Computed values

crystal & system & functional & remark & polarization switching barrier [meV per formula unit] & end-point energy difference of the switching path (final minus initial) at fixed dopant arrangement [meV per formula unit] & Psp (half the switching charge along c) [μC cm⁻²] \\
\hline
polar orthorhombic (Pca21) ZrO2 with Sn on 6.25% of the cation sites & (111) film at -2% biaxial strain, one quasi-random Zr30Sn2O64 cell, uniform polarization reversal through the tetragonal structure & LDA & not checked against measurements & 33.1 & -2.9 & 59.2 \\
magnesium-doped HfO2 in the polar Pca2_1 phase, Mg on 6.25% of cation sites with compensating V_O on 3.12% of O sites & biaxially strained (-2%) (111) film, single Hf30Mg2O62 SQS, coherent polarization reversal by exchange of the polar and nonpolar spacer layers & r2SCAN & not checked against measurements & 55.0 & 48.0 & 45.7 \\